DFT results

Task: estimate the r2SCAN result for CrB-type YSi (Cmcm).
Answer: charge-current spin polarization P_j (majority spin positive) 0.00 %, ħω_p (minimum over directions) 2.05 eV, maximum plasma frequency over all directions 5.57 eV, ρλ figure of merit 17.8 10⁻¹⁶ Ω m², product of bulk resistivity and mean free path along the most favourable axis 8.2 10⁻¹⁶ Ω m² and ρ_0λ along the worst transport axis 58.2 10⁻¹⁶ Ω m²

Task: estimate the HSE06, of the electrons alone, at long wavelengths result for orthorhombic strontium yttrate (SrY2O4) (No. 62).
Answer: optical anisotropy Δn 0.044 and real part of the refractive index 1.916